Calculated properties

Q: What does r²SCAN+D3(BJ) give for C2N4O4S3 [C2/c] (-1% biaxial strain parallel to (001))?
A: The electron effective mass is 2.87 m_e.

Task: estimate the rVV10 result for C4H20Cl6Ir2O6 [P-1] (remark: doubtful).
Answer: electron effective mass 3.51 m_e

Q: What does PBEsol give for SrB2S4 [R-3] (+1% biaxial strain in the (0001) plane)?
A: The electron effective mass is 1.22 m_e.

Task: estimate the PBEsol result for CsBe4As3 [P4/mmm].
Answer: electron effective mass 0.35 m_e

Task: estimate the LDA result for AuGaSe2 [Ibam].
Answer: electron effective mass 0.11 m_e

Q: What does r2SCAN give for Zn3SSeTe [Imm2] (uniaxial strain ε = -1.5% along [010])?
A: The electron effective mass is 0.14 m_e.

Q: What does PBEsol give for SrSnS2 [R-3m]?
A: The electron effective mass is 0.26 m_e.

Task: estimate the PBEsol+D3(BJ) result for C8H6S2 [P2_1/c] (uniaxial strain ε = -0.75% along [001]).
Answer: electron effective mass 2.89 m_e